First-principles data

formula & space group & system & theory & result & measured \\
\hline
TaBe3N3 & P63/mmc & - & DFT-r2SCAN & theoretical density 7.52 g/cm3; energy relative to the most stable decomposition products 174 meV/atom; cohesive energy of the solid 5.90 eV atom⁻¹ & - \\
Zn5Rh4Nb & Cmmm & - & DFT-r2SCAN & theoretical density 9.96 g/cm3; energy relative to the most stable decomposition products 25 meV/atom; cohesive energy of the solid 4.04 eV atom⁻¹; electronic DOS g(EF) 0.22 per eV per atom & - \\
YbSr6Ba2S9 & P-31m & - & r²SCANh & theoretical density 4.13 g/cm3; energy relative to the most stable decomposition products 28 meV/atom & - \\
nitric acid monohydrate & R3 & - & r²SCAN+rVV10 & theoretical density 1.92 g/cm3; energy relative to the most stable decomposition products 9 meV/atom; cohesive energy of the solid 3.63 eV atom⁻¹ & (H3O)NO3 (orthorhombic, Pna21): density = 1.816 g/cm³ (single crystal, 85 K, measured density) \\
Al2CaTe4 & I422 & - & r²SCAN+rVV10 & theoretical density 4.56 g/cm3; energy relative to the most stable decomposition products 28 meV/atom; cohesive energy of the solid 3.70 eV atom⁻¹ & - \\
PtInTe & R-3m & - & r²SCAN+rVV10 & theoretical density 9.91 g/cm3; energy relative to the most stable decomposition products 112 meV/atom; cohesive energy of the solid 4.19 eV atom⁻¹; electronic DOS g(EF) 0.34 per eV per atom & - \\
InNi3 & P63/mmc & NM calculation & r²SCAN+rVV10 & theoretical density 9.68 g/cm3; cohesive energy of the solid 4.40 eV atom⁻¹; electronic DOS g(EF) 1.509 per eV per atom & - \\
W6CaO12 & R-3 & - & DFT-r2SCAN & theoretical density 9.30 g/cm3; energy relative to the most stable decomposition products 76 meV/atom; cohesive energy of the solid 6.57 eV atom⁻¹ & - \\
WTa3S8 & Pma2 & - & r²SCAN+rVV10 & theoretical density 6.99 g/cm3; energy relative to the most stable decomposition products 47 meV/atom; cohesive energy of the solid 5.92 eV atom⁻¹; electronic DOS g(EF) 0.24 per eV per atom & - \\
Cr3SiTe3 & P63/m & - & DFT-r2SCAN & theoretical density 5.52 g/cm3; energy relative to the most stable decomposition products 178 meV/atom; cohesive energy of the solid 3.36 eV atom⁻¹; electronic DOS g(EF) 0.27 per eV per atom & - \\
Sn4Sc4Ba5NaRb & I4mm & - & r²SCAN+rVV10 & theoretical density 4.04 g/cm3; energy relative to the most stable decomposition products 54 meV/atom; cohesive energy of the solid 3.47 eV atom⁻¹; electronic DOS g(EF) 0.50 per eV per atom & - \\
Pb2Zr7Sc4B20 & P-6m2 & - & DFT-PBEsol & theoretical density 6.42 g/cm3; energy relative to the most stable decomposition products 27 meV/atom; electronic DOS g(EF) 0.22 per eV per atom & - \\